MoRhPt (space group I4mm) / r2SCAN / principal EFG component Vzz at the Pt site 6.71 ×10²¹ V/m² / η of the EFG at Pt 0.00
La5Ru2Au2 (space group Cmce) / r2SCAN / magnitude of the Au quadrupole coupling constant 62.2 MHz / highest Au NQR frequency 33.4 MHz
VIrB3 (space group Cmcm) / r2SCAN / principal EFG component Vzz at the Ir site -4.74 ×10²¹ V/m² / η of the EFG at Ir 0.52
AgAuS2 (space group P21/c) / r2SCAN / principal EFG component Vzz at the Au site 25.0 ×10²¹ V/m² / η of the EFG at Au 0.29 / magnitude of the Au quadrupole coupling constant 331 MHz / highest Au NQR frequency 168 MHz
MnTaTe4 (space group C2/m) / r²SCAN + SOC / Mn orbital moment for magnetization along [401] 0.053 μB / Ta orbital moment for magnetization along [401] -0.047 μB / μ_orb of Mn (spins ∥ b) 0.050 μB
VCo2Pd (space group R-3m) / r²SCAN + SOC / orbital magnetic moment of palladium with spins along the a axis 0.009 μB
Na2CuP (space group Cmcm) / HSE06 + SOC / intrinsic a-axis conductivity per unit relaxation time (σa/τ) at T = 600 K 6.7e-06 ×10¹⁸ per Ω m s / intrinsic a-axis conductivity per unit relaxation time (σa/τ) at T = 900 K 0.00089 ×10¹⁸ per Ω m s / intrinsic σ/τ along b at 600 K 6.1e-06 ×10¹⁸ per Ω m s / intrinsic σ/τ along b at 900 K 0.00095 ×10¹⁸ per Ω m s / σcc/τ at zero doping and T = 600 K 2.8e-05 ×10¹⁸ per Ω m s / σcc/τ at zero doping and T = 900 K 0.0040 ×10¹⁸ per Ω m s
LaOF(001) covered by cubic C(100) / r²SCAN+rVV10 with HSE06 band edges / ΔEv (C relative to LaOF) 1.72 eV / ΔEc (C relative to LaOF) 0.64 eV